Computed values

## cementite-type Cr<sub>3</sub>C (001), 11.2 Å film
r²SCAN results
electronic density of states near the Fermi level (within about 0.2 eV): 0.725 states/eV per atom

## Pd<sub>7</sub>Au<sub>5</sub> (100) (C2/m, monoclinic), 19.2 Å film
GGA-PBEsol results
electronic density of states near the Fermi level (within about 0.2 eV): 1.303 states/eV per atom

## PtPd<sub>6</sub>Au<sub>2</sub> (C2/m, monoclinic)
GGA-PBEsol results
electronic density of states near the Fermi level (within about 0.2 eV): 1.544 states/eV per atom
Voigt–Reuss–Hill shear modulus: 53.51 GPa
Hill-averaged Young's modulus: 147.8 GPa
Poisson's ratio (Voigt–Reuss–Hill average): 0.381
longitudinal sound velocity v<sub>l</sub> (polycrystalline): 4.306 km s⁻¹
polycrystalline shear wave velocity: 1.889 km s⁻¹

## Pd<sub>6</sub>InBi<sub>2</sub>, (10-10)-oriented film, about 13 Å thick (on the ordered crystal's own axes), with Ni for the outermost Pd
r²SCAN results
electronic density of states near the Fermi level (within about 0.2 eV): 0.469 states/eV per atom